DFT (PBEsol) run on Ta3CN2 (Imm2) finished: N(E) within ~0.4 eV of E_F = 0.232 states/eV per atom, relative energy vs. Amm2 ordering = 3.984 meV per atom
DFT (PBEsol) run on Pt4GeSi3 (Pmn21), +3.6% biaxial strain in the (010) plane, other dimensions held finished: N(E) within ~0.4 eV of E_F = 0.281 states/eV per atom, strain energy = 44.53 meV per atom, direction-averaged in-plane stress σ_ip (positive for tension) = 11.74 GPa
rSCAN run on ordered CaMg1.75Zn0.25 (Amm2), biaxially strained by +2% in the (001) plane finished: N(E) within ~0.4 eV of E_F = 0.614 states/eV per atom
DFT (PBEsol) run on RuIrO4 (P2_1/c), biaxially strained by -3% in the (001) plane finished: N(E) within ~0.4 eV of E_F = 0.539 states/eV per atom, strain energy = 28.96 meV per atom, direction-averaged in-plane stress σ_ip (positive for tension) = -16.18 GPa
AM05 run on TiNb5W2C4 (Pm), +1.6% uniaxial strain along [001], other dimensions held finished: N(E) within ~0.4 eV of E_F = 0.434 states/eV per atom, strain energy = 4.718 meV per atom, σ (uniaxial, tension positive) = 7.158 GPa
optB88-vdW run on Ti3W2Si3 (P6_3/mcm) finished: N(E) within ~0.4 eV of E_F = 0.691 states/eV per atom
DFT (PBEsol) run on Cr2WAlN4 (P3m1) (remark: doubtful) finished: N(E) within ~0.4 eV of E_F = 0.609 states/eV per atom
DFT (PBE) run on Ta3CrO8 (Immm), in the V3CrO8 lattice finished: N(E) within ~0.4 eV of E_F = 0.253 states/eV per atom, spin polarization ratio near the Fermi energy = -47.68 %, largest single-site spin moment (m_max) = 2.380 μB
r2SCAN meta-GGA run on WTaS4 (P-3m1) (remark: doubtful) finished: N(E) within ~0.4 eV of E_F = 0.314 states/eV per atom
DFT (PBEsol) run on InTlTe (Pnma), in the AgTlTe lattice finished: N(E) within ~0.4 eV of E_F = 0.213 states/eV per atom
LAK run on PtNi4Si10 (R-3m) finished: N(E) within ~0.4 eV of E_F = 0.255 states/eV per atom
MS2 run on ordered In1.5Al1.5N2P (P3m1), P = 3 GPa finished: N(E) within ~0.4 eV of E_F = 0.071 states/eV per atom